At the r²SCAN+rVV10 level, SnO (tin monoxide) (No. 146) shows a shear elastic modulus of 23 GPa and an E of 57 GPa. At the an optimally tuned hybrid (PBE-based) level, Pb$_{2}$GeS$_{4}$ (No. 4) shows an optimally tuned short-range exact-exchange fraction of 25.9 % and a spread of the WF selected for tuning of 3.05 Å². At the DFT-r2SCAN level, the (102) face of Cs$_{2}$TlSc(BO$_{3}$)$_{2}$ (No. 4) (remark: perhaps lowered by a distortion) shows a γ$_{surf}$ of 0.18 J m-2. According to DFT-r2SCAN, Nb$_{6}$IrSi (No. 200) has a formation energy per atom of -0.43 eV per atom. At the HSEsol level, KGeSb (No. 160) shows a theoretical smallest direct gap of 0.96 eV, a crystallographic density D$_{x}$ of 4.15 g cm⁻³ and a signed distance to the hull of all other phases (positive above) of 39 meV/atom. Measurements on GaSe (phase not stated) find a formation enthalpy of -161.2 kJ/mol. At the HSE06+D3 level, β-gallium selenide shows a formation energy per atom of -0.67 eV per atom. According to DFT-r2SCAN, the (11$\bar{2}$2) face of WP (tungsten phosphide) (No. 187) has a γ$_{surf}$ of 2.07 J m-2. At the r²SCAN+rVV10 level, Li2Sr3Ge3 (Cmcm) shows a formation energy per atom of -0.57 eV per atom.